First-principles data

Calculations on Ba3Bi3La2 [P63/mcm, hexagonal] with r2SCAN+rVV10 yield a volume per atom of 39.3 Å3/atom.

Calculations on the (10-1) surface of NaH2PO4 [P21/c] with r2SCAN (remark: perhaps lowered by a distortion) yield a γ_surf of 0.36 J/m².

With HSE06, we obtain for Cu2O7ThTi2 [Pnnm, orthorhombic] a volume per atom of 12.5 Å3/atom.

With HSE06, we obtain for CsZr2N3 [P-3m1] a calculated min. direct gap of 2.73 eV.

With r2SCAN, we obtain for Ge4K8O15Zn4 [P21, monoclinic] a shear modulus μ of 29 GPa and a Young's modulus of 76 GPa.

With r2SCAN, we obtain for BNdO3 [Pnma, orthorhombic] a bulk modulus of 124 GPa.

Calculations on CsLaMgTe3 [Cmcm, orthorhombic] with G0W0 from r2SCAN yield a calculated G₀W₀ quasiparticle band gap of 3.09 eV.

Calculations on As18Sn7 [R-3m, rhombohedral] with r2SCAN+rVV10 yield a mass density of 5.73 g/cm³, an energy relative to the most stable decomposition products of 53 meV per atom, an energy of cohesion of 3.18 eV atom⁻¹ and a N(EF) of 0.22 per eV per atom.

With r2SCAN, we obtain for Th4Ru3 [I-43d] a shear modulus μ of 23 GPa and a Young's modulus of 64 GPa.

With r2SCAN+rVV10, we obtain for Cs2Te26Zn25 [P-4m2, tetragonal] a mass density of 5.66 g/cm³, an energy relative to the most stable decomposition products of 29 meV per atom and an energy of cohesion of 2.61 eV atom⁻¹.

With HSE06, we obtain for AlAs8Ga2In5 [I-4m2, tetragonal] a total magnetic moment per atom of 0.00 μB per atom.

With HSEsol, we obtain for GaMg8Se12Zn3 [Cm, monoclinic] a total magnetic moment per atom of 0.00 μB per atom.

With r2SCAN, we obtain for Sr3Sc2Si3O12 [Ia-3d] an E_form of -3.42 eV atom⁻¹.

With r2SCAN, we obtain for As3CsIn4Se2 [P-4m2, tetragonal] a high-frequency dielectric constant ε∞ (r2SCAN) of 8.49.

With r2SCAN+rVV10, we obtain for K12Hg2BiTe5 [R-3m] a volume per atom of 41.5 Å3/atom.

With G0W0 from r2SCAN, we obtain for Cs3K3Ba4Ta2O12 [Cm] a calculated G₀W₀ quasiparticle band gap of 4.61 eV.

With r2SCAN+rVV10, we obtain for a (210)-oriented surface of HfMg2O4 [P4122, tetragonal] a γ_surf of 1.75 J/m².

Calculations on O6Si2Sn [C2/c, monoclinic] with HSE06 yield an E_form of -2.46 eV atom⁻¹.

With an optimally tuned hybrid with spin-orbit coupling, we obtain for Mg3GeTe [R-3m] a calculated electronic band gap of 1.17 eV.

Calculations on AlBa2BiO6 [P63mc, hexagonal] with r2SCAN (remark: no self-trapped carrier was found) yield a self-trapping energy EST for electrons of 0.00 eV.

Calculations on AlCa4Si3 [Imm2, orthorhombic] with r2SCAN yield an E_form of -0.54 eV atom⁻¹.

With r2SCANh, we obtain for Sb32O47Te [P1] a calculated electronic band gap of 2.98 eV.

Calculations on MnCo3B2 [Fmm2] with r2SCAN yield a total magnetic moment per atom of 1.10 μB per atom.

Calculations on Mg4S5Zn [P2/m, monoclinic] with r2SCAN+rVV10 yield a volume per atom of 17.9 Å3/atom.